Simulation summary

- Cs2Hf3Ge3TeO16 (Cm, #8): r2SCANh calculated energy gap 5.3 eV
- RbNaMgCl4 (Pnma, #62): r²SCAN heat of formation -2.2 eV/atom
- ordered Ga2Te1.75Se1.25 (P1, #1): r2SCAN+rVV10 volume per atom 29 A^3/atom
- ZrTa5C5 (C2/m): r²SCAN heat of formation -0.7 eV/atom
- In2Te (P4/nmm, #129): r2SCAN+rVV10 heat of formation -0.2 eV/atom; vs measured: In2Te (phase not stated): formation enthalpy = -19 kcal/mol (298 K)
- cubic GaAs: HSE06+D3 ion-clamped dielectric constant 10.50, frequency of the lowest-lying optic mode at the zone centre 280 1/cm, wavenumber of the highest vibrational mode at the Brillouin zone center with TO–LO splitting 303 1/cm; vs measured: electronic permittivity = 10.9 (300 K)
- Hf(CN2)2 (Pnnm, #58): DD-r2SCANH with spin-orbit coupling calculated energy gap 4.2 eV
- ordered ScCd0.5Zn0.5 (111) (Fm-3m, #225): r²SCAN work function Φ 3.4 eV
- Sr3Hg2H4 (I4/mmm), (102) surface: r²SCAN work function Φ 2.7 eV
- Mg2GeO4 (Imma, #74): r²SCAN mass per unit volume 4.26 g/cm3, signed distance to the hull of all other phases (positive above) 52 meV/atom, crystal binding energy relative to isolated atoms 5.18 eV/atom; vs measured: Mg2GeO4 (olivine, Pnma): density = 4.029 g/cm³ (single crystal, 298 K)
- FeBe2Al4 (Cmmm, #65): r²SCAN calculated energy gap 0.0 eV
- ErScNb2Ru4 (P4/mmm, #123): HSE (remark: 4f levels left out) calculated energy gap 0.0 eV
- Ni3Be2Si4 (Imm2, #44): r2SCAN with the coupling to phonons γ (r2SCAN) 11.74 mJ/(mol K²)
- Ta2CP (P63/mmc, #194): r²SCAN bulk modulus 252 GPa
- Ge5As4P25 (P-1, #2): r2SCAN+rVV10 volume per atom 21 A^3/atom
- Sr2Pd (Pnma, #62): r²SCAN shear modulus μ 10 GPa, Young's modulus 26 GPa
- AgZn2InSe4 (I-42m, #121), carriers: electrons: PBEsol, with HSE06's band energies electron mobility along the highest-mobility axis (full matrix elements) 1400 cm² V⁻¹ s⁻¹, μ_n in the basal plane of a hexagonal, trigonal or tetragonal structure 1400 cm² V⁻¹ s⁻¹, mobility of electrons along the unique axis c of a uniaxial crystal 1100 cm² V⁻¹ s⁻¹, weighted electron mobility μ(m*_DOS/m_e)^(3/2) 53 cm² V⁻¹ s⁻¹, electron momentum relaxation time 95 fs, magnitude of the Seebeck coefficient at an electron concentration of 10¹⁸ cm⁻³ in that model 200 uV/K
- Mg4Zr13O30 (P-1, #2), temperature: 300: HSE HSE06 BTE lattice thermal conductivity κ_L in the best-conducting direction at 300 K 2.01 W/mK, mean phonon thermal conductivity κ_ph at 300 K for isotopically pure material (Boltzmann transport, HSE06) 1.72 W/mK, four-phonon scattering fraction for heat-carrying phonons at 300 K (BTE, HSE06) 17.9 %, Λ_50 at 300 K (phonon BTE, HSE06) 4.6 nm, κ_L along a at 300 K (HSE06, BTE) 1.76 W/mK, lattice thermal conductivity along the b axis at 300 K from the Boltzmann transport equation with HSE06 1.87 W/mK
- MgV2S4 (Pnnm, #58): an independent-particle absorption spectrum (r2SCAN+rVV10, shifted to HSE06's gap) theoretical maximum solar cell efficiency for a film 30 nm thick 23.0 %, calculated blueshift of the optical absorption onset from the electronic band gap 0.04 eV, birefringence at a wavelength of 589 nm 1.186, real part of the complex refractive index at 589 nm 3.12
- BeGaBO4 (100) (I-4, #82): r²SCAN surface energy 0.8 J m-2
- spinel CuCr2Te4: r²SCAN maximum magnetic moment on an individual atom 3.09 μ_B, magnetic polarization J 0.36 T, absolute value of the spin polarization at E_F 36 %, energy of the lowest non-ferromagnetic order relative to the ferromagnetic state 29 meV per magnetic atom; vs measured: ordered moment = 1.982 μB (spinel, for Cr, 298 K, B site), saturation moment per atom = 0.704 μB (normal spinel)
- SrSb2Te8Se2 (C2221, #20): r²SCAN mass per unit volume 5.37 g/cm3, signed distance to the hull of all other phases (positive above) 125 meV/atom, crystal binding energy relative to isolated atoms 2.63 eV/atom
- PdPt2Te3 (P63/mmc, #194): r2SCAN, intrinsic part, bands filled at 300 K r2SCAN SHC 169 ħ/e S/cm, collinear spin Hall conductivity from r2SCAN with spins parallel to the spin current 276 ħ/e S/cm
- AsCl2F (Pnma): HSE06+D3 net spin moment 0.0 μ_B/atom
- Tl2PdAs4Se8 (Cm): r2SCAN+rVV10 shear modulus μ 6 GPa, Young's modulus 18 GPa
- CsGa2SbTe2 (P-4m2, #115): r2SCAN+rVV10 heat of formation -0.6 eV/atom
- LaBO3 (Pnma), temperature: 300: Boltzmann equation in r2SCAN isotropic average of the lattice thermal conductivity tensor at 300 K (Boltzmann transport, r2SCAN meta-GGA) 4.18 W/mK, minimum over directions of the r2SCAN lattice thermal conductivity (LTC) at 300 K 4.00 W/mK, ratio of maximum to minimum directional lattice thermal conductivity at 300 K from the Boltzmann transport equation with the r2SCAN functional 1.08, mean relative phonon linewidth at 300 K (BTE, r2SCAN) 2.20 %, wave-like tunneling fraction of the lattice thermal conductivity at 300 K from the Boltzmann transport equation with r2SCAN 7.00 %
- BaPb2 (Pnma, #62): HSE06 with spin-orbit coupling HSE06+SOC band gap 0.20 eV, E_inv (HSE06, negative for inverted bands) 0.70 eV, topologically nontrivial band gap calculated with HSE06 0.00 eV
- W13Mo3 (Amm2): r²SCAN volume per atom 16 A^3/atom
- Mg6Pt3Sn (P4/mmm, #123): r²SCAN volume per atom 18 A^3/atom
- TiSnO3 (P-31c, #163): r²SCAN mass per unit volume 4.42 g/cm3, signed distance to the hull of all other phases (positive above) 11 meV/atom, crystal binding energy relative to isolated atoms 5.84 eV/atom
- Zn9Ga4Te11 (Pm, #6): r2SCAN+rVV10 heat of formation -0.5 eV/atom